Computed values

- first transition state in the aqueous cleavage of the Sn-O bond of Sn(CH3)(OH)2-OSn(OH)2CH3 (a cluster model of a tin-oxo resist) by acetic acid, 3 further explicit waters, etchant at 1 mol/L, a path on which the metal first binds the new group; at this point: Sn-O forms and H transfer: B3LYP-D4/C-PCM (remark: the vibrations don't confirm a saddle) Sn-O distance (bond to the leaving group) 2.015 Å, magnitude of the imaginary frequency 16 cm-1, Sn-O distance (forming bond) 3.457 Å, angle between the forming bond and the bond to the leaving group 70 degrees
- first transition state for aqueous cleavage of the Sn-O bond in SnF3-OSn(OH)3, a cluster model of SnO2, by H2O2 with its O-O bond intact, 3 further explicit waters, etchant at 1 mol/L, a path on which the metal first binds the new group; at this point: Sn-O forms: B3LYP-D4/C-PCM Sn-O distance (bond to the leaving group) 1.961 Å, magnitude of the imaginary frequency 58 cm-1, Sn-O distance (forming bond) 2.983 Å, angle between the forming bond and the bond to the leaving group 78 degrees
- first transition state in the aqueous cleavage of the Sn-O bond of Sn(CH3)(OH)2-OSn(OH)2CH3 (a cluster model of a tin-oxo resist) by Cl⁻, 3 further explicit waters, etchant at 1 mol/L, a path on which the metal first binds the new group; at this point: Sn-Cl forms: B3LYP-D4/C-PCM Sn-O distance (bond to the leaving group) 2.053 Å, magnitude of the imaginary frequency 41 cm-1, angle between the forming bond and the bond to the leaving group 64 degrees